With HISS + transition-state theory with r²SCAN prefactors, we obtain for hydrogen interstitial defect in a-In-Zn-O, In/Zn = 2/1 (average over samples) (remark: a learned potential made the glass; the activation energy is too high, to judge by measurements) a log10 of the defect's diffusivity in cm²/s (charge +1, at 100 °C) of -19.4, a log10 of the defect's diffusivity in cm²/s (charge +1, at 200 °C) of -15.5 and a log10 of the defect's diffusivity in cm²/s (charge +1, at 300 °C) of -13.0.